With r2SCAN+rVV10, we obtain for Fe ad-cluster of 6 atoms on Cu(100) (lowest heaped or upright form) a shortest Fe-Fe distance within the cluster of 2.32 Å, a shortest distance to a surface Cu atom of 2.36 Å, a net Bader charge on the cluster of 1.01 e, a net Hirshfeld spin moment on the cluster of 18.8 μB and an adhesion energy against the free cluster frozen in this shape (positive if bound) of 10.69 eV.